Within DFT-PBEsol, a Sn$_\text{Ge}^{0}$ center (next to 2 Si and 2 Sn) in SnSi$_{3}$Ge$_{4}$ [Pmm2, No. 25] (32-atom cell, chemical potentials of the pure elements) is found to have a defect formation energy of 0.39 eV.
Within DFT (LDA), a v$_\text{Cu}^{0}$ center (site 1 of 2) in 4H-Cu [P6$_{3}$/mmc, No. 194] (36-atom cell, chemical potentials of the pure elements) (remark: doubtful: it includes the strain energy of another functional's geometry) is found to have a defect formation energy of 1.67 eV.
Within SevenNet-0 (machine-learned potential), a Ge$_\text{Li}^{0}$ center in Li$_{2}$SrHfGe$_{2}$ [P-62m, No. 189] (36-atom cell, chemical potentials of the pure elements) is found to have a defect formation energy of 0.18 eV.
A v$_\text{Mo}^{0}$ center (next to 6 Se) in W$_{2}$Mo$_{2}$SSe$_{7}$ [Pm, No. 6] (24-atom cell, chemical potentials of the pure elements) was studied in PET-OMAD-S (machine-learned potential) (remark: doubtful: it includes the strain energy of another functional's geometry), where its defect formation energy equals 5.07 eV.
A v$_\text{N}^{0}$ center (site 2 of 2) in beta-Si$_{3}$N$_{4}$ (42-atom cell, Si-rich growth conditions) was studied in DFT (LDA) (remark: doubtful: it includes the strain energy of another functional's geometry), where its defect formation energy equals 3.66 eV.
Within r2SCAN+rVV10, the point defect Nb_i⁰ in WNbTe4 [No. 187] (vs. pure elements, 24 atoms/cell) (remark: doubtful: it includes the strain energy of another functional's geometry) is found to have a defect formation energy of 1.05 eV.
Within MACE-MPA-0 (machine-learned potential), a H$_\text{i}^{0}$ center in Ga$_{2}$Al$_{2}$PSb$_{3}$ [P-4m2, No. 115] (32-atom cell, chemical potentials of the pure elements) is found to have a defect formation energy of 1.12 eV.
A Cu$_\text{Al}^{0}$ center in Ti$_{2}$CuAl [Pmmm, No. 47] (32-atom cell, chemical potentials of the pure elements) was studied in PET-OMat-S (machine-learned potential), where its defect formation energy equals 0.83 eV.
Within SevenNet-0+D3(BJ) (machine-learned potential), a v$_\text{Li}^{0}$ center in ferroelectric LiTaO$_{3}$ (40-atom cell, chemical potentials of the pure elements) is found to have a defect formation energy of 4.65 eV.
Within DFT-PBEsol, a neutral Ti-on-Nb antisite in TiNbRu2 [Fm-3m] (32-atom cell, from the pure elements) is found to have a defect formation energy of -1.27 eV.
The point defect v_Cu⁰ in CuMgO2 [No. 141] (vs. pure elements, 32 atoms/cell) was studied in DFT-PBE (remark: doubtful: it includes the strain energy of another functional's geometry), where its defect formation energy equals 0.32 eV.
An O$_\text{i}^{0}$ center in fluorite CaF$_{2}$ (24-atom cell, Ca-rich growth conditions) was studied in r2SCAN+D3(BJ)-ATM, where its defect formation energy equals 3.39 eV.